First-principles data

| formula | symmetry | method | result |
|---|---|---|---|
| CrBiF<sub>5</sub> | C2/c | r2SCAN+U shifted to the HSE06 gap | refractive index at long wavelengths 1.62; electronic permittivity 2.64; refractive index at 589 nm 1.65; birefringence at long wavelengths 0.035; birefringence at 589 nm 0.055; Abbe number 26 |
| Ag<sub>2</sub>F<sub>5</sub> | P-1 | r2SCAN shifted to the HSE06 gap | refractive index at long wavelengths 2.36; electronic permittivity 5.58; refractive index at 589 nm 3.36; birefringence at long wavelengths 0.741; birefringence at 589 nm 1.811; onset of direct absorption at 1 per μm 1.89 eV |
| TaRbI<sub>6</sub> | F-43m | r2SCAN+rVV10 shifted to the HSE06 gap | refractive index at long wavelengths 2.40; electronic permittivity 5.76; refractive index at 589 nm 3.75; onset of direct absorption at 1 per μm 1.72 eV; calculated onset above band gap 0.15 eV; onset of direct absorption at 10 per μm 2.11 eV |
| orthorhombic erbium chromite | - | r2SCAN+U shifted to the HSE06 gap | refractive index at long wavelengths 2.09; electronic permittivity 4.37; refractive index at 589 nm 2.13; birefringence at long wavelengths 0.038; birefringence at 589 nm 0.041; Abbe number 38 |
| BaNb(PO4)2 | C2/m | r2SCAN shifted to the HSE06 gap | refractive index at long wavelengths 1.73; electronic permittivity 3.00; refractive index at 589 nm 1.77; birefringence at long wavelengths 0.058; birefringence at 589 nm 0.067; onset of direct absorption at 1 per μm 2.91 eV |
| Y5Co2O12 | P1 | r2SCAN+U shifted to the HSE06 gap | refractive index at long wavelengths 2.39; electronic permittivity 5.70; refractive index at 589 nm 2.87; birefringence at long wavelengths 0.237; birefringence at 589 nm 0.717; onset of direct absorption at 1 per μm 1.82 eV |
| MnAg<sub>2</sub>GeTe<sub>4</sub> | Pmn2<sub>1</sub> | r2SCAN+rVV10 shifted to the HSE06 gap | refractive index at long wavelengths 3.07; electronic permittivity 9.42; refractive index at 589 nm 3.34; birefringence at long wavelengths 0.112; birefringence at 589 nm 0.300; onset of direct absorption at 1 per μm 1.06 eV |
| CrBeCs<sub>2</sub>S<sub>4</sub> | Fddd | r2SCAN+rVV10 shifted to the HSE06 gap | refractive index at long wavelengths 2.08; electronic permittivity 4.33; refractive index at 589 nm 2.24; birefringence at long wavelengths 0.195; birefringence at 589 nm 0.262; onset of direct absorption at 1 per μm 2.50 eV |
| Zr<sub>4</sub>Ag<sub>2</sub>K<sub>3</sub>F<sub>23</sub> | P2<sub>1</sub>/c | r2SCAN shifted to the HSE06 gap | refractive index at long wavelengths 1.57; electronic permittivity 2.46; refractive index at 589 nm 1.59; birefringence at long wavelengths 0.080; birefringence at 589 nm 0.090; Abbe number 34 |
| Pb<sub>2</sub>K<sub>2</sub>O<sub>3</sub> | I2<sub>1</sub>3 | r2SCAN shifted to the HSE06 gap+SOC | refractive index at long wavelengths 2.20; electronic permittivity 4.85; refractive index at 589 nm 2.44; onset of direct absorption at 1 per μm 1.87 eV; calculated onset above band gap 0.13 eV; onset of direct absorption at 10 per μm 2.96 eV |
| InTlNa<sub>2</sub>O<sub>4</sub> | P2/m | r2SCAN shifted to the HSE06 gap | refractive index at long wavelengths 2.00; electronic permittivity 3.99; refractive index at 589 nm 2.08; birefringence at long wavelengths 0.107; birefringence at 589 nm 0.120; onset of direct absorption at 1 per μm 3.10 eV |
| C<sub>8</sub>H<sub>12</sub>IN<sub>3</sub> | P-1 | r2SCAN+rVV10 shifted to the HSE06 gap | refractive index at long wavelengths 1.69; electronic permittivity 2.87; refractive index at 589 nm 1.72; birefringence at long wavelengths 0.103; birefringence at 589 nm 0.111; Abbe number 32 |